Simulation summary

Within CCSD(T)//ωB97X-D3(BJ), the gas-phase dissociative ionization e⁻ + AlMe3(OH2) → AlMe2(OH2)⁺ + CH3 + 2 e⁻ (remark: not checked against measurements) is found to have a thermochemical threshold energy at 0 K of 8.64 eV.